DD-r2SCANH+SOC run on C5H4F2OS2 (space group C2/c, no. 15) finished: calculated minimum direct band gap = 6.374 eV
HSE06@PBE run on rubidium orthosilicate (space group P-1, no. 2) finished: calculated minimum direct band gap = 4.353 eV
HSE06 run on Cs3Rb2CuSbAs (space group R3m) finished: calculated minimum direct band gap = 1.773 eV, hole effective mass (harmonic mean over directions) = 1.114 m_e
r2SCANh run on Sn2As2Te5 (space group P-3m1, no. 164), -1.5% biaxial strain in (0001), no Poisson relaxation (remark: doubtful) finished: calculated minimum direct band gap = 0.449 eV